Relaxed structures from a DFT study of interstitial O near the interface of amorphous Al2O3 on amorphous SiO2

They can include metastable forms and reference structures, such as a clean host or a free molecule. Learned potentials proposed many of the starting structures, and made any amorphous part.

A periodic cell (Al52O149Si35, charge -2), relaxed in r2SCAN:
236
Lattice="11 0 0 0 11 0 0 0 24.3453" pbc="T T T"
Al 2.395 8.595 0.141
Al 5.395 0.86 0.245
Al 2.564 2.777 0.164
O 2.933 6.081 0.262
Si 7.188 7.329 0.259
O 1.081 1.855 0.404
O 4.226 8.557 0.384
Si 8.945 5.068 0.454
O 4.142 2.053 0.567
Al 6.011 4.706 0.574
O 2.56 10.272 0.764
Al 1.033 0.136 0.895
Al 10.551 2.712 0.896
O 7.67 4.272 1.132
O 6.104 6.446 1.137
O 9.445 1.461 1.218
Al 9.883 7.686 1.323
O 8.107 8.225 1.304
O 9.601 5.949 1.685
O 1.84 7.926 1.694
O 5.234 0.059 1.836
O 2.635 3.539 1.779
Al 2.373 6.241 1.914
Al 4.202 9.623 1.938
O 5.433 4.049 2.076
Al 4.19 2.868 2.245
O 10.928 3.455 2.438
Al 8.504 1.225 2.617
O 0.695 10.752 2.609
O 10.525 8.444 2.709
O 5.684 8.463 2.723
Al 5.431 6.686 2.844
Al 7.387 9.038 2.884
O 7.55 10.767 2.897
Al 7.148 4.061 3.01
O 1.208 5.441 2.95
Al 1.316 9.055 3.03
O 7.069 2.216 3.079
Al 10.335 5.059 3.081
O 3.707 6.37 3.115
Al 1.536 3.59 3.205
O 3.126 9.592 3.347
Al 5.931 0.787 3.413
O 4.44 1.883 3.671
O 8.764 4.312 3.695
O 6.418 5.61 3.844
Al 0.298 0.778 3.985
O 9.613 1.355 4.004
O 1.577 1.956 4.038
O 8.293 8.278 4.154
O 2.863 3.933 4.341
O 10.198 6.182 4.422
Al 10.174 7.919 4.438
O 5.494 10.524 4.629
Al 3.082 5.633 4.705
O 0.94 8.495 4.677
Al 3.827 10.003 4.941
Al 3.197 2.231 5.018
Al 9.358 2.39 5.425
O 10.688 3.562 5.43
Al 9.161 5.086 5.447
O 0.187 10.888 5.525
O 3.004 0.442 5.607
O 4.529 5.422 5.627
Al 6.262 5.822 5.758
O 2.051 6.349 5.924
O 7.966 6.271 5.93
Al 7.86 8.08 5.925
O 3.478 8.557 5.894
O 6.519 1.5 6.041
O 8.224 3.57 6.038
Al 1.74 8.124 6.222
O 9.808 8.305 6.243
O 7.95 9.935 6.181
Al 6.412 10.803 6.181
O 6.068 7.544 6.344
Al 9.646 10.443 6.504
Al 1.581 0.205 6.615
O 3.587 2.883 6.694
O 9.47 1.283 6.784
Al 6.93 2.875 6.995
O 10.099 5.516 7.002
Al 0.039 4.044 7.061
O 6.119 4.483 7.154
Al 4.353 4.55 7.2
Al 4.591 8.094 7.236
O 5.448 9.804 7.197
O 1.703 9.694 7.422
O 1.656 4.32 7.585
O 1.217 1.577 7.654
Al 10.213 7.131 7.753
O 0.989 7.44 7.806
Al 2.059 6.018 7.865
O 3.836 6.301 7.976
Al 2.55 2.893 8.243
O 10.026 10.484 8.243
Al 10.469 1.396 8.357
O 10.204 3.239 8.433
O 8.753 7.993 8.56
O 6.815 2.51 8.701
O 3.933 8.857 8.792
O 4.066 3.954 8.919
Al 5.597 9.766 8.956
Al 2.3 9.43 9.077
O 7.225 10.547 9.124
O 7.883 5.097 9.202
Al 8.763 9.707 9.227
Al 9.576 4.599 9.405
O 10.426 6.168 9.373
Al 7.663 6.892 9.441
O 4.944 0.384 9.482
Al 6.317 4.033 9.542
O 6.233 8.023 9.592
O 1.956 5.596 9.822
O 1.861 2.802 9.904
Al 6.611 1.151 10.015
O 2.325 10.952 9.982
Al 3.818 5.391 10.112
O 10.792 1.102 10.181
O 5.638 5.499 10.338
O 1.793 8.226 10.413
Al 0.612 6.765 10.595
O 8.242 1.464 10.739
Al 1.515 1.329 10.809
Al 4.026 0.043 10.946
O 5.964 2.85 10.949
O 9.272 10.024 10.853
Si 9.501 0.579 11.134
Al 1.501 4.083 11.131
O 10.058 4.207 11.059
O 3.973 6.951 11.17
O 7.876 6.993 11.183
Al 5.82 7.173 11.191
O 10.471 7.689 11.547
O 3.264 4.247 11.63
Si 2.97 8.163 11.604
O 5.78 0.277 11.681
O 3.795 9.491 11.695
O 3.036 1.117 12.002
O 1.046 5.591 12.126
O 0.931 2.559 12.225
Si 9.101 7.325 12.243
O 7.691 4.205 12.253
Si 6.445 3.237 12.453
Si 9.257 4.468 12.46
O 10.03 0.857 12.655
O 5.981 7.954 12.751
O 2.227 7.747 12.993
O 9.34 5.94 13.077
Si 6.102 0.484 13.241
Si 3.704 4.145 13.2
O 5.314 4.125 13.243
Si 10.746 2.153 13.304
O 8.553 8.394 13.318
O 6.829 1.941 13.363
Si 1.707 6.287 13.46
Si 3.267 1.228 13.617
O 9.831 3.441 13.554
Si 7.014 8.634 13.764
O 6.885 10.258 13.918
O 4.691 0.631 14.037
O 3.169 2.808 13.968
O 2.97 5.381 13.959
O 2.197 0.323 14.42
O 0.642 6.429 14.655
O 0.134 1.745 14.822
O 6.831 7.975 15.243
Si 1.091 0.675 15.539
Si 0.023 6.541 16.127
O 0.345 10.36 16.076
O 10.401 8.011 16.414
O 9.862 5.451 16.451
O 1.79 1.342 16.816
Si 6.848 7.938 16.836
O 1.216 6.291 17.182
Si 10.757 9.371 17.207
O 7.112 9.492 17.335
O 7.857 6.806 17.421
O 5.445 7.319 17.353
O 8.187 1.265 17.601
O 1.731 3.757 17.703
Si 8.872 5.597 17.736
O 8.218 4.093 17.987
O 3.241 8.348 17.995
O 9.507 10.053 17.954
Si 1.889 2.224 18.136
Si 8.024 10.656 18.052
Si 1.873 5.272 18.23
O 3.434 5.703 18.287
Si 4.238 7.121 18.366
O 0.753 9.027 18.427
Si 8.055 2.583 18.609
O 3.343 1.975 18.81
O 9.727 6.168 19.006
Si 2.219 8.999 19.057
O 0.802 1.728 19.257
O 6.59 2.33 19.295
O 2.649 10.503 19.376
O 7.386 10.808 19.545
O 1.089 5.312 19.658
O 9.122 2.454 19.844
Si 3.392 0.808 19.937
O 4.703 7.218 19.925
O 4.905 0.428 20.2
Si 6.418 0.957 20.174
Si 10.661 5.79 20.288
O 2.321 8.078 20.39
Si 0.885 1.45 20.873
O 9.72 4.721 21.048
Si 3.635 7.459 21.139
O 2.487 1.324 21.205
Si 9.603 3.151 21.246
O 0.133 0.14 21.415
O 0.007 6.824 21.45
O 0.108 2.657 21.609
O 6.73 1.224 21.697
O 3.346 6.113 21.964
O 4.31 8.571 22.092
O 10.035 9.005 22.169
O 8.559 2.838 22.435
Si 0.071 7.86 22.687
Si 10.255 10.521 22.653
O 8.84 0.269 22.831
Si 7.778 1.48 22.886
O 1.599 8.303 22.997
O 2.59 3.88 23.211
Si 3.471 5.222 23.325
Si 5.089 9.048 23.398
O 5.209 10.615 23.424
O 5.036 4.807 23.538
O 6.515 8.269 23.512
O 8.101 6.171 23.897
O 10.51 7.374 24.115
O 10.995 10.437 24.069
O 6.901 1.652 24.22
O 10.047 4.079 24.251

A periodic cell (Al52O149Si35, charge -2), relaxed in r2SCAN:
236
Lattice="11 0 0 0 11 0 0 0 24.3453" pbc="T T T"
Al 2.557 2.903 0.115
Al 2.421 8.416 0.063
Al 5.351 1.006 0.198
O 2.862 6.336 0.163
Si 7.192 7.449 0.281
O 1.088 1.957 0.363
Si 8.947 5.172 0.449
O 4.238 8.662 0.369
O 4.087 2.164 0.593
Al 6.025 4.822 0.595
O 2.471 10.278 0.605
Al 0.978 0.211 0.759
Al 10.548 2.818 0.844
O 7.686 4.369 1.143
O 9.444 1.565 1.167
O 6.119 6.554 1.157
Al 9.888 7.766 1.302
O 8.141 8.319 1.307
O 5.21 0.126 1.745
O 2.617 3.802 1.652
O 9.608 6.033 1.695
O 1.864 7.988 1.696
Al 3.92 9.943 1.668
Al 2.4 6.301 1.908
O 5.463 4.123 2.073
Al 4.114 3.095 2.325
O 10.944 3.573 2.384
O 0.707 10.877 2.499
Al 8.528 1.306 2.581
O 10.543 8.57 2.65
O 7.562 10.851 2.829
Al 5.509 6.79 2.896
O 5.835 8.485 2.913
Al 1.31 9.168 2.947
Al 7.165 4.125 3.033
O 1.24 5.54 2.995
Al 7.459 9.107 2.951
O 7.096 2.284 3.092
Al 1.559 3.728 3.126
Al 10.331 5.139 3.09
O 3.768 6.442 3.062
O 3.108 9.807 3.208
Al 5.944 0.845 3.279
O 4.445 1.912 3.585
O 8.795 4.354 3.74
Al 0.346 0.904 3.884
O 9.666 1.479 3.937
O 6.408 5.615 3.89
O 1.611 2.111 3.954
O 3.104 3.99 4.084
O 8.407 8.399 4.214
O 10.217 6.289 4.4
Al 10.217 8.028 4.381
Al 3.193 5.685 4.624
O 1.022 8.545 4.569
O 5.556 10.752 4.654
Al 3.876 10.186 4.751
Al 3.223 2.307 4.933
Al 9.441 2.518 5.373
O 0.283 10.963 5.387
O 3.036 0.554 5.524
O 10.771 3.675 5.488
Al 9.228 5.228 5.49
O 4.497 5.611 5.741
O 3.533 8.716 5.681
Al 6.285 5.913 5.784
O 2.098 6.397 5.802
O 8 6.376 5.928
O 8.384 3.691 6.146
Al 1.811 8.216 6.114
Al 7.921 8.192 6.071
O 7.999 10.088 6.109
Al 6.494 0.001 6.21
O 6.093 7.684 6.228
O 9.999 8.505 6.158
Al 9.724 10.505 6.346
O 6.539 1.676 6.417
Al 1.629 0.256 6.528
O 3.417 3.033 6.581
O 9.565 1.316 6.652
Al 4.713 8.465 6.949
O 6.11 4.523 7.038
O 10.243 5.699 7
Al 7.106 3.097 7.165
Al 10.863 4.09 7.209
Al 4.37 4.495 7.216
O 5.55 9.98 7.232
O 1.787 9.733 7.303
Al 1.987 5.965 7.555
Al 10.274 7.361 7.62
O 1.243 1.543 7.651
O 1.49 4.305 7.734
O 1.122 7.489 7.728
O 8.467 8.187 8.041
O 10.075 10.5 8.101
Al 2.472 2.864 8.237
Al 10.494 1.33 8.289
O 3.585 5.828 8.269
O 10.044 3.105 8.447
O 3.979 8.71 8.578
O 4.199 3.518 8.88
O 8.097 5.353 8.906
O 7.232 2.946 8.972
Al 2.345 9.338 8.959
Al 5.704 9.605 8.996
Al 8.781 9.711 9.009
O 7.266 10.554 9.149
Al 8.182 6.973 9.415
O 10.132 7.126 9.369
Al 8.799 3.908 9.458
O 4.993 0.132 9.651
O 6.383 8.011 9.658
Al 5.758 3.65 9.765
O 1.834 2.761 9.923
O 2.363 10.845 9.935
O 10.777 0.976 10.121
Al 3.634 5.427 10.13
O 1.625 5.559 10.211
O 1.782 8.236 10.34
Al 6.607 0.744 10.397
O 5.509 5.262 10.399
Al 0.471 6.954 10.474
O 9.368 9.797 10.653
Al 1.515 1.238 10.762
O 8.248 1.216 10.924
O 9.775 4.155 10.936
O 4.006 6.969 11.009
Al 3.952 10.833 11.027
Si 9.573 0.322 11.105
O 5.791 2.416 11.081
Al 5.94 6.99 11.091
Al 1.392 4.003 11.244
O 7.972 6.851 11.186
Si 2.906 8.013 11.585
O 3.224 4.203 11.66
O 10.58 7.322 11.906
O 3.621 9.374 11.888
O 5.791 10.929 11.851
O 3.036 1.01 12
O 7.52 3.953 12.124
O 0.844 2.327 12.161
Si 9.091 4.25 12.408
Si 9.091 7.066 12.384
Si 6.347 2.966 12.545
O 10.14 0.493 12.624
O 0.86 4.909 12.681
O 6.005 7.727 12.721
O 2.115 7.346 12.81
Si 10.675 1.908 13.234
Si 3.634 4.034 13.244
O 9.104 5.647 13.198
O 5.243 3.872 13.308
Si 6.038 0.248 13.408
O 9.59 3.069 13.37
O 8.538 8.216 13.376
O 6.789 1.703 13.468
Si 3.188 1.109 13.625
Si 1.627 5.988 13.567
Si 6.98 8.404 13.792
O 3.045 2.684 13.961
O 4.599 0.504 14.108
O 3.033 5.281 14.086
O 6.795 10.016 14.087
O 2.098 0.203 14.402
O 0.038 1.643 14.791
O 0.688 6.451 14.794
O 6.818 7.739 15.268
Si 1.027 0.624 15.533
Si 10.987 6.543 16.213
O 0.28 10.357 16.169
O 9.82 5.442 16.482
O 10.32 8 16.474
O 1.783 1.373 16.735
Si 6.802 7.851 16.854
O 1.129 6.322 17.332
O 5.374 7.257 17.325
O 7.052 9.429 17.311
Si 10.674 9.354 17.271
O 7.796 6.761 17.53
O 8.122 1.216 17.6
O 1.656 3.77 17.68
Si 8.834 5.559 17.768
O 3.153 8.288 17.936
O 8.179 4.052 17.975
O 9.418 10.013 18.027
Si 1.831 2.229 18.073
Si 7.931 10.608 18.057
Si 1.819 5.25 18.294
Si 4.177 7.097 18.346
O 3.384 5.671 18.36
O 0.676 9.014 18.486
Si 7.997 2.549 18.59
O 3.269 2.013 18.798
O 9.708 6.112 19.032
Si 2.181 9.001 19.002
O 0.721 1.691 19.155
O 6.515 2.32 19.244
O 2.654 10.513 19.197
O 7.259 10.785 19.536
O 1.059 5.227 19.735
O 9.047 2.441 19.846
Si 3.316 0.803 19.876
O 4.698 7.297 19.88
O 4.817 0.461 20.229
Si 6.332 0.975 20.157
Si 10.629 5.753 20.32
O 2.328 8.164 20.383
Si 0.774 1.408 20.768
O 2.358 1.219 21.139
O 9.664 4.714 21.091
Si 3.655 7.557 21.101
Si 9.574 3.137 21.229
O 10.916 0.146 21.267
O 0.097 2.656 21.529
O 10.985 6.816 21.451
O 6.666 1.326 21.662
O 3.369 6.206 21.915
O 4.338 8.642 22.079
O 9.96 8.983 22.148
O 8.603 2.791 22.462
Si 10.124 10.526 22.562
Si 0.046 7.884 22.657
O 8.671 0.188 22.79
Si 7.724 1.489 22.859
O 1.564 8.369 22.925
O 2.566 4.03 23.182
Si 3.453 5.361 23.292
Si 5.097 9.161 23.382
O 5.143 10.736 23.394
O 6.53 8.403 23.533
O 4.995 4.944 23.596
O 8.092 6.279 23.907
O 10.921 10.562 23.942
O 10.545 7.413 24.115
O 6.871 1.745 24.194
O 10.042 4.193 24.215

A periodic cell (Al52O149Si35, charge -2), relaxed in r2SCAN:
236
Lattice="11 0 0 0 11 0 0 0 24.3453" pbc="T T T"
Al 2.556 2.714 0.146
Al 2.352 8.752 0.118
Al 5.398 0.842 0.244
O 1.009 1.884 0.33
O 2.997 6.014 0.288
Si 7.174 7.338 0.26
Si 8.934 5.1 0.446
O 4.192 8.655 0.431
O 4.16 2.038 0.565
Al 6.008 4.702 0.563
O 2.386 10.416 0.581
Al 0.858 0.176 0.842
Al 10.533 2.758 0.873
O 7.67 4.286 1.13
O 6.094 6.448 1.137
O 9.47 1.468 1.218
Al 9.893 7.71 1.295
O 8.107 8.236 1.293
O 1.841 7.974 1.644
O 9.588 5.979 1.679
O 5.278 0.031 1.838
O 2.615 3.464 1.766
Al 2.382 6.295 1.886
O 5.425 4.059 2.071
Al 4.402 9.517 2.057
Al 4.189 2.859 2.227
O 10.923 3.478 2.424
Al 8.518 1.23 2.611
O 0.672 10.777 2.596
O 10.529 8.455 2.691
Al 5.444 6.638 2.846
O 5.746 8.426 2.754
O 1.224 5.462 2.906
Al 7.454 9.036 2.885
O 7.58 10.766 2.914
Al 7.162 4.06 3.001
Al 1.323 9.091 2.99
O 7.08 2.22 3.063
Al 10.343 5.083 3.06
O 3.711 6.411 3.111
Al 1.539 3.602 3.179
O 3.158 9.599 3.307
Al 5.944 0.803 3.422
O 4.448 1.885 3.663
O 8.775 4.332 3.682
O 6.431 5.588 3.85
Al 0.298 0.794 3.98
O 9.614 1.371 4.003
O 1.566 1.979 4.051
O 8.327 8.267 4.158
O 2.87 3.95 4.313
O 10.227 6.186 4.42
Al 10.202 7.924 4.426
O 0.964 8.518 4.646
O 5.492 10.515 4.611
Al 3.084 5.648 4.691
Al 3.818 10.015 4.931
Al 3.193 2.247 5.001
Al 9.356 2.391 5.429
O 10.675 3.572 5.436
Al 9.177 5.083 5.434
O 0.185 10.897 5.519
O 3 0.451 5.59
O 4.534 5.43 5.612
Al 6.273 5.816 5.76
O 7.979 6.266 5.923
O 2.047 6.358 5.91
Al 7.878 8.072 5.926
O 3.483 8.563 5.874
O 6.518 1.49 6.013
O 8.21 3.57 6.018
Al 1.742 8.133 6.205
O 9.833 8.309 6.237
O 7.957 9.928 6.172
Al 6.416 10.791 6.167
O 6.08 7.541 6.339
Al 9.652 10.442 6.498
Al 1.58 0.215 6.605
O 3.583 2.893 6.679
O 9.463 1.283 6.785
Al 6.92 2.868 6.975
O 10.101 5.521 7.004
Al 0.041 4.049 7.063
O 6.115 4.481 7.15
Al 4.348 4.56 7.188
Al 4.592 8.088 7.219
O 5.448 9.801 7.185
O 1.709 9.7 7.406
O 1.215 1.584 7.647
O 1.658 4.329 7.578
Al 10.223 7.137 7.749
O 0.999 7.45 7.801
Al 2.063 6.026 7.861
O 3.839 6.307 7.951
Al 2.55 2.9 8.236
O 10.029 10.482 8.237
Al 10.468 1.398 8.354
O 10.205 3.243 8.431
O 8.751 7.994 8.545
O 6.809 2.505 8.681
O 3.932 8.852 8.778
O 4.06 3.958 8.908
Al 5.594 9.762 8.945
Al 2.299 9.425 9.064
O 7.223 10.545 9.109
O 7.886 5.099 9.196
Al 8.761 9.707 9.217
Al 9.579 4.606 9.399
O 10.427 6.178 9.373
Al 7.666 6.895 9.436
O 4.941 0.381 9.468
Al 6.319 4.033 9.524
O 6.234 8.021 9.589
O 1.958 5.599 9.817
O 1.857 2.802 9.897
Al 6.609 1.149 10
O 2.325 10.948 9.971
Al 3.814 5.378 10.122
O 10.792 1.098 10.175
O 5.636 5.493 10.331
O 1.793 8.227 10.409
Al 0.613 6.768 10.598
O 8.242 1.461 10.721
Al 1.515 1.325 10.8
O 9.267 10.02 10.845
Al 4.025 0.04 10.935
O 5.966 2.846 10.931
Si 9.498 0.575 11.124
Al 1.488 4.079 11.128
O 10.072 4.21 11.052
O 3.973 6.945 11.165
O 7.878 6.993 11.178
Al 5.819 7.168 11.186
O 3.258 4.239 11.623
O 10.471 7.689 11.555
Si 2.972 8.16 11.598
O 5.778 0.275 11.667
O 3.8 9.486 11.683
O 3.034 1.111 11.993
O 1.05 5.591 12.123
O 0.929 2.551 12.22
O 7.698 4.195 12.233
Si 9.099 7.321 12.247
Si 6.447 3.231 12.436
Si 9.261 4.461 12.452
O 10.023 0.851 12.646
O 5.978 7.941 12.751
O 2.232 7.745 12.989
O 9.339 5.931 13.073
Si 6.099 0.48 13.228
Si 3.706 4.138 13.193
O 5.316 4.119 13.226
O 6.829 1.936 13.348
Si 10.744 2.142 13.299
O 8.544 8.377 13.331
O 9.831 3.433 13.546
Si 1.714 6.285 13.458
Si 3.263 1.22 13.609
Si 7.004 8.627 13.769
O 6.883 10.254 13.904
O 4.689 0.625 14.024
O 3.17 2.802 13.96
O 2.978 5.378 13.951
O 2.192 0.315 14.411
O 0.652 6.425 14.654
O 0.129 1.731 14.816
O 6.8 7.99 15.255
Si 1.087 0.663 15.535
Si 0.032 6.531 16.128
O 0.339 10.352 16.079
O 9.869 5.441 16.441
O 10.407 8 16.412
O 1.794 1.331 16.806
Si 6.838 7.934 16.849
O 1.224 6.272 17.182
Si 10.752 9.36 17.21
O 7.861 6.798 17.4
O 5.448 7.3 17.387
O 7.102 9.483 17.366
O 8.194 1.251 17.593
O 1.728 3.737 17.703
Si 8.874 5.589 17.723
O 8.222 4.084 17.967
O 3.234 8.322 18.005
O 9.5 10.035 17.962
Si 1.879 2.201 18.135
Si 8.022 10.651 18.069
Si 1.869 5.25 18.236
O 3.43 5.684 18.315
Si 4.234 7.103 18.394
O 0.746 9.008 18.429
Si 8.045 2.577 18.589
O 3.329 1.955 18.816
O 9.722 6.162 18.995
Si 2.209 8.974 19.064
O 0.789 1.686 19.245
O 6.561 2.331 19.235
O 2.64 10.476 19.379
O 7.389 10.833 19.564
O 1.067 5.277 19.653
O 9.091 2.445 19.842
Si 3.378 0.784 19.938
O 4.69 7.217 19.955
O 4.896 0.406 20.182
Si 6.392 0.984 20.154
Si 10.643 5.767 20.282
O 2.302 8.055 20.398
Si 0.869 1.44 20.871
O 9.673 4.716 21.034
O 2.467 1.29 21.205
Si 9.6 3.141 21.234
Si 3.608 7.44 21.164
O 0.014 6.786 21.448
O 0.076 0.17 21.45
O 0.127 2.694 21.558
O 6.658 1.353 21.669
O 3.33 6.085 21.974
O 4.257 8.553 22.139
O 10.028 8.973 22.098
O 8.613 2.78 22.457
Si 10.151 10.488 22.62
O 8.697 0.177 22.72
Si 0.063 7.848 22.662
Si 7.737 1.466 22.854
O 1.579 8.3 22.995
O 2.624 3.833 23.204
Si 3.492 5.18 23.325
Si 5.06 9.071 23.412
O 5.218 10.632 23.385
O 5.071 4.788 23.503
O 6.476 8.279 23.534
O 8.076 6.185 23.886
O 10.478 7.366 24.082
O 10.777 10.409 24.09
O 6.907 1.632 24.218
O 10.035 4.122 24.232

A periodic cell (Al52O149Si35, charge -1, net moment 1 μB), relaxed in r2SCAN:
236
Lattice="11 0 0 0 11 0 0 0 24.3453" pbc="T T T"
Al 2.401 8.421 0.046
Al 5.359 0.991 0.139
Al 2.507 2.904 0.139
O 2.879 6.34 0.195
Si 7.149 7.43 0.246
O 1.051 1.946 0.346
O 4.209 8.697 0.349
Si 8.91 5.16 0.404
O 4.081 2.154 0.502
Al 5.999 4.825 0.571
O 2.414 10.296 0.59
Al 0.904 0.208 0.749
Al 10.525 2.809 0.835
O 7.653 4.356 1.112
O 9.442 1.538 1.159
O 6.079 6.552 1.156
Al 9.868 7.763 1.249
O 8.111 8.318 1.252
O 9.557 6.038 1.639
Al 3.861 9.993 1.627
O 5.156 0.18 1.737
O 1.881 8.008 1.694
O 2.634 3.69 1.757
Al 2.39 6.322 1.933
O 5.436 4.106 2.049
Al 4.171 2.953 2.182
O 10.928 3.54 2.383
O 0.645 10.861 2.494
Al 8.518 1.291 2.565
O 10.537 8.541 2.61
Al 7.43 9.11 2.846
O 7.516 10.852 2.784
O 1.192 5.533 2.927
Al 5.446 6.783 2.901
O 5.817 8.473 2.929
Al 1.279 9.185 2.9
Al 7.135 4.122 2.995
Al 10.325 5.142 2.992
O 7.088 2.284 3.08
Al 1.52 3.691 3.2
O 3.703 6.442 3.162
O 3.085 9.861 3.191
Al 5.939 0.867 3.27
O 4.43 1.985 3.62
O 8.768 4.386 3.669
Al 0.333 0.873 3.905
O 9.631 1.407 3.947
O 1.653 2.009 3.906
O 6.362 5.608 3.886
O 8.411 8.432 4.108
O 10.179 6.286 4.3
O 2.807 4.065 4.396
Al 10.215 8.012 4.35
O 0.999 8.55 4.534
Al 3.877 10.264 4.711
O 5.562 10.814 4.673
Al 3.074 5.748 4.772
Al 3.18 2.341 4.986
Al 9.15 5.221 5.346
Al 9.455 2.441 5.388
O 10.881 3.464 5.382
O 0.254 10.916 5.431
O 3.011 0.545 5.58
O 3.568 8.785 5.636
O 4.452 5.663 5.793
Al 6.242 5.926 5.753
Al 7.9 8.201 5.827
O 7.975 6.395 5.886
Al 1.869 8.314 6.019
O 8.406 3.678 6.058
O 2.066 6.565 6.075
O 7.982 10.033 6.145
Al 6.507 0.024 6.234
O 6.107 7.721 6.221
O 9.883 8.377 6.195
Al 9.704 10.466 6.432
O 6.601 1.674 6.537
Al 1.606 0.189 6.571
O 9.529 1.282 6.7
O 3.555 2.954 6.68
O 10.271 5.594 6.731
Al 4.714 8.508 6.936
Al 0.01 4.054 7.024
O 6.144 4.555 6.993
Al 7.176 3.143 7.18
Al 4.404 4.522 7.265
O 1.7 9.587 7.318
O 5.566 10.009 7.263
O 1.61 4.299 7.637
O 1.266 1.506 7.667
Al 10.113 7.062 7.678
Al 2.003 5.997 7.862
Al 2.522 2.832 8.226
O 10.104 10.529 8.175
Al 10.501 1.384 8.312
O 10.159 3.184 8.339
O 3.697 5.901 8.313
O 0.843 7.311 8.267
O 8.83 8.11 8.537
O 3.944 8.763 8.545
O 8.053 5.548 8.707
O 7.397 3.187 8.967
O 4.29 3.631 8.986
Al 2.319 9.308 9.025
Al 5.66 9.655 9.014
O 10.162 5.893 9.194
Al 8.915 9.75 9.214
Al 9.114 4.251 9.333
O 7.294 10.424 9.308
Al 7.699 7.09 9.416
O 5.016 0.174 9.707
O 6.185 7.984 9.662
Al 5.907 3.666 9.832
O 1.923 2.731 9.908
O 1.787 5.468 10.048
O 2.355 10.83 9.954
Al 3.765 5.335 10.124
Al 0.523 6.804 10.147
O 10.788 1.088 10.158
O 1.83 8.169 10.372
Al 6.635 0.691 10.518
O 5.642 5.292 10.451
Al 1.539 1.248 10.788
O 9.509 9.906 10.819
O 8.243 1.226 10.995
O 9.658 4.041 10.969
O 5.907 2.443 11.141
O 3.992 6.858 11.135
O 7.851 6.859 11.138
Al 3.96 10.818 11.068
Si 9.623 0.451 11.204
Al 1.513 3.992 11.212
Al 5.853 6.982 11.249
O 10.46 7.405 11.385
Si 2.898 7.969 11.63
O 3.292 4.151 11.684
O 3.694 9.307 11.836
O 5.779 10.918 11.928
O 3.027 0.962 12.047
O 0.92 2.421 12.166
Si 9.112 7.146 12.185
O 7.517 4.036 12.425
Si 9.108 4.304 12.452
O 0.89 5.052 12.488
O 10.195 0.661 12.706
Si 6.38 2.966 12.657
O 6.022 7.737 12.828
O 2.091 7.421 12.901
O 9.244 5.786 13.057
O 8.591 8.29 13.209
Si 10.779 2.057 13.303
Si 3.626 3.988 13.289
O 5.222 3.822 13.397
Si 6.048 0.229 13.49
O 6.803 1.676 13.548
O 9.735 3.245 13.48
Si 1.61 6.005 13.543
Si 3.187 1.064 13.679
Si 7.085 8.413 13.822
O 3.028 2.641 13.999
O 2.976 5.243 14.078
O 6.842 10.009 14.145
O 4.599 0.468 14.171
O 2.089 0.151 14.429
O 0.613 6.375 14.748
O 0.174 1.766 14.842
O 7.049 7.724 15.292
Si 1.042 0.627 15.568
O 0.186 10.403 16.143
Si 10.954 6.518 16.187
O 10.332 7.997 16.437
O 9.764 5.447 16.464
O 1.845 1.282 16.792
Si 6.847 7.842 16.874
O 5.379 7.265 17.246
Si 10.662 9.351 17.248
O 1.116 6.273 17.28
O 7.045 9.421 17.338
O 8.141 1.189 17.616
O 7.78 6.748 17.622
O 1.681 3.724 17.655
Si 8.828 5.538 17.788
O 3.17 8.283 17.9
O 8.187 4.028 17.991
Si 1.864 2.196 18.097
O 9.414 9.963 18.053
Si 7.94 10.588 18.086
Si 1.836 5.218 18.242
O 3.398 5.657 18.272
Si 4.191 7.082 18.287
O 0.704 9.02 18.427
Si 8.007 2.525 18.601
O 3.293 2.002 18.844
O 9.748 6.077 19.02
Si 2.197 8.989 18.97
O 0.742 1.675 19.175
O 6.52 2.298 19.244
O 2.674 10.492 19.209
O 7.281 10.775 19.57
O 1.103 5.205 19.701
O 4.69 7.253 19.838
Si 3.333 0.774 19.903
O 9.056 2.416 19.859
O 4.834 0.423 20.248
Si 6.338 0.963 20.168
Si 10.674 5.719 20.3
O 2.321 8.127 20.34
Si 0.792 1.377 20.785
O 9.712 4.688 21.088
Si 3.647 7.524 21.059
O 2.372 1.179 21.168
Si 9.598 3.114 21.234
O 10.928 0.114 21.274
O 0.023 6.793 21.423
O 0.113 2.62 21.552
O 6.65 1.355 21.672
O 3.349 6.197 21.915
O 4.317 8.622 22.039
O 9.946 8.949 22.118
O 8.623 2.778 22.47
Si 10.105 10.49 22.541
Si 0.045 7.862 22.623
O 8.654 0.163 22.753
Si 7.733 1.481 22.849
O 1.554 8.365 22.91
O 2.501 4.061 23.241
Si 3.427 5.367 23.299
Si 5.066 9.149 23.34
O 5.133 10.722 23.357
O 6.489 8.38 23.502
O 4.967 4.925 23.579
O 8.036 6.256 23.868
O 10.862 10.512 23.949
O 10.536 7.38 24.078
O 6.891 1.716 24.2
O 10.021 4.182 24.208
